DFT results

Compound  Space group  Theory  Remark  Result
FeGaGe2  I4/mmm  r2SCAN  -  computed band gap Eg 0.00 eV
TiHg2(10-11)  P6/mmm, #191  r2SCAN+D4  -  surface formation energy 0.94 J/m²
Pt3Ge2  Cmcm, #63  r2SCAN  -  shear elastic modulus 54 GPa; modulus of elasticity in tension 149 GPa
SmAlSF4  Amm2, #38  r2SCAN+rVV10  4f moments left out; the magnetic order is undecided  total magnetic moment per atom 0.00 μB per atom